We ran DD-PBE0 on HSE06 geometries on the La_Al–Ga_Al center in alpha-alumina (charge +2, spin 1, about C1 symmetry, nucleus: Ga with 5 O at 1.82 to 2.13 Å, part of the defect, 2.37 Å from the atom with the most spin) (remark: the isotropic part lacks core polarization) and found that its Fermi contact term for ⁶⁹Ga is -29.2 MHz and its anisotropic part (A∥ − a_iso)/2 of the ⁶⁹Ga hyperfine interaction is -1.13 MHz. We ran r²SCAN on interstitial F in TiB2 [P6/mmm] (most stable site, F next to 1 B and 3 Ti, F taken from HF with release of H2) (remark: not checked against measurements) and found that its E_sol (no ZPE) is 6.55 eV and its ZPE-corrected solution energy is 6.53 eV. We ran HISS on the N_Ge–C_Ge center in diamond-cubic germanium [Fd-3m] (net spin 1 μB at charge 0 and 0 μB at charge -1) (remark: this method missed its lab check) and found that its (0/-1) acceptor level above the valence band is 0.59 eV and its (0/-1) acceptor level below the conduction band is 0.47 eV. We ran ωB97X-D3(BJ) on the gas-phase abstraction SiH2Cl2 + GeH3 → SiH2Cl + GeH3Cl and found that its length of the new germanium–chlorine bond in the second reaction product is 2.15 Å, its Mayer bond order of the second product's new germanium–chlorine bond is 1.01 and its Hirshfeld charge on Ge in the second product is 0.33 e. We ran HSE on the Sr_Hf–Sr_Hf center in o-hafnium oxide [Pca2_1] (charge 0, spin 1, about C1 symmetry, nucleus: Hf with 7 O at 2.02 to 2.27 Å, 4.01 Å from the atom with the most spin) (remark: the electron may be partly the host's own; the isotropic part lacks core polarization) and found that its A_iso(¹⁷⁷Hf) is 12.4 MHz and its ¹⁷⁷Hf anisotropic hyperfine parameter b (A∥ = a + 2b) is 2.91 MHz. When the reaction Sn(OCH3)3* + F* + CH3OH(g) → Sn(OCH3)4* + HF(g) at a top Sn atom (originally bonded to 6 F) on SnF4 (001) (1.65 nm² cell) is calculated with rev-vdW-DF2//r2SCAN+rVV10 (remark: not checked against measurements; a state may be metastable), the ΔE_uptake of the ligand is 0.48 eV. We ran r2SCAN+rVV10 on a near-interface Ga dangling bond with three N back-bonds at HfO2/GaN(0001) (0.7 Å into the GaN from interface 1, the Ga face, (0001), of GaN against HfO2, total charge 0, reaction: Ga-H + H′2 → Ga-H′ + HH′) (remark: one path at one site in one model; not checked against measurements) and found that its ΔE_IS relative to a lone neutral passivated DB and H2 gas is 0.35 eV, its energy at the top of the reaction barrier, taking the isolated uncharged passivated site plus H2 in vacuum as zero is 1.87 eV and its final-state energy relative to the isolated neutral passivated site and gas-phase H2 is 0.35 eV. We ran r2SCAN-D4/SMD//B3LYP-D4 on the aqueous Si(OH)2F-OSiH3 + HF reaction (Si–O cleavage, SiO2 cluster model) (1 further explicit water, etchant at 1 mol/L, associative path) (remark: this method missed its lab check; the change with temperature is unreliable) and found that its per-bond log10 TST rate (rate in s⁻¹) for 1 M etchant at T = 80 °C is 4.4. We ran HISS on Mg_Al in rhombohedral lanthanum aluminate (net spin 3 μB at charge +2 and 2 μB at charge +1) (remark: such values missed their lab check) and found that its E_em^vert (e⁻ capture, initial q = +2) is 4.11 eV and its vertical optical ionization energy, hole to the valence band, initial charge state +2 is 2.04 eV. We ran harmonic transition-state theory on optB88-vdW//rev-vdW-DF2 on the reaction SiIN(CH3)2* → N(CH3)2* + SiI* on Si-terminated Mo5Si3(110) (remark: the same calculation in rev-vdW-DF2 missed its lab check on barriers) and found that its log10 k_f(200 °C) in s⁻¹ is 2.0, its log10 k_f(300 °C) in s⁻¹ is 3.7, its log10 k_f(400 °C) in s⁻¹ is 4.9 and its log10 k_b (s⁻¹ per site, unit coverages) at 300 °C is 1.8. When a bilayer of H-WSTe (S-W-Te from the bottom) in AbA AcA stacking (sites lettered from the bottom, anions in capitals) is calculated with DFT-LDA (remark: not checked against measurements; rough, as the gap is nearly or fully closed), the total energy relative to the AbA BaB configuration is 82.58 meV per unit cell, the vdW gap d_vdW (atomic plane to atomic plane) is 3.805 Å and the potential step (top vacuum minus bottom vacuum) is 2587.9 mV. We ran rev-vdW-DF2 on the reaction Rh(C2H4)2(acac)* → Rh(C2H4)(acac)* + C2H4* on Rh(111) precovered with 5.7 NH per nm² (1.57 nm² cell, acac: acetylacetonate) (remark: this method missed its lab check on clean surfaces' barriers; the barrier may be far too high, as the path may not begin at the reactant's lowest pose; DFT didn't follow the whole path; it binds differently on the clean surface; the clean surface's value is doubtful) and found that its difference in gas-referenced transition-state energy between the covered and clean surfaces (covered − clean) is 2.19 eV. When a single In adatom on bare GaN(10-10) is calculated with HSE06+D3(BJ)//r2SCAN+rVV10 (remark: the same calculation in r2SCAN+rVV10 missed its lab check on metal adatoms; D3's coefficients switch near this geometry), the adsorption energy referenced to the isolated gas-phase atom (negative if bound) is -2.293 eV. We ran LAK on r2SCAN geometries on an O atom (bonded to 2 In and 1 Ga; 2.80 Å from the defect) at interstitial H (charge +1; as a hydroxyl; nearest metals Ga at 2.4 Å, Ga at 2.4 Å, Ga at 2.7 Å, In at 3.1 Å and Ga at 3.1 Å) in amorphous In-Ga-Zn oxide (In:Ga:Zn = 1:4:1) (remark: such values missed their lab check; a learned potential made the glass) and found that its ¹⁷O QCC (C_Q) is 4.73 MHz. We ran r²SCAN on the N_i–Sc_Al center in 2H-aluminum nitride (charge 0, Cs symmetry) and found that its nitrogen–nitrogen bond distance in the defect centre is 1.352 Å and its total spin moment m_spin is 1 Bohr magnetons. We ran RPBE on r2SCAN geometries on vacancy-mediated chromium diffusion in hafnium nitride [Fm-3m] (on Hf's site, paired with a vacancy of Hf) (remark: not checked against measurements; activation energies built on it missed their lab check) and found that its migration barrier in all three dimensions is 3.12 eV and its highest saddle-point energy for solute jumps, relative to the most stable solute–vacancy pair is 1.48 eV.